Simulation summary

With r²SCAN+rVV10, we obtain for the lanthanum cadmium silicide La₂CdSi₂ (P4/mbm, no. 127) a net magnetization of 0.00 μB/atom.
With DFT-r2SCAN, we obtain for the manganese carbide Mn₅C₂ (C2/c, no. 15) a net magnetization of 0.18 μB/atom.
With DFT-r2SCAN, we obtain for the tantalum molybdenum arsenide Ta₄MoAs₄ (I4/m, no. 87) a net magnetization of 0.00 μB/atom.
With r²SCAN+rVV10, we obtain for the calcium tin antimonide CaSn₂Sb₂ (Cmcm, no. 63) a net magnetization of 0.00 μB/atom.